{"compound": "Sc3Ag4Al4", "space_group": "Immm", "method": "DFT-LDA", "shear elastic modulus [GPa]": 55, "Young's modulus E [GPa]": 140}
{"compound": "Ti(CO3)2", "space_group": "Pa-3", "method": "DFT (r2SCAN)", "shear elastic modulus [GPa]": 15, "Young's modulus E [GPa]": 41}
{"compound": "Al2S3", "space_group": "Cc", "method": "DFT (r2SCAN)", "shear elastic modulus [GPa]": 26, "Young's modulus E [GPa]": 64}
{"compound": "WB4", "space_group": "P63/mmc", "method": "DFT (r2SCAN)", "shear elastic modulus [GPa]": 229, "Young's modulus E [GPa]": 550}
{"compound": "rhombohedral InAsTe₂", "space_group": "No. 160", "method": "r2SCAN+rVV10", "shear elastic modulus [GPa]": 18, "Young's modulus E [GPa]": 44}
{"compound": "trigonal PdAuSn₂", "space_group": "No. 164", "method": "DFT (r2SCAN)", "shear elastic modulus [GPa]": 29, "Young's modulus E [GPa]": 80}
{"compound": "hexagonal Sc₂(SeO₃)₃ (scandium selenite)", "space_group": "No. 176", "method": "DFT (r2SCAN)", "shear elastic modulus [GPa]": 13, "Young's modulus E [GPa]": 31}
{"compound": "monoclinic Pd₈TlTe₂", "space_group": "No. 12", "method": "DFT (r2SCAN)", "shear elastic modulus [GPa]": 28, "Young's modulus E [GPa]": 77}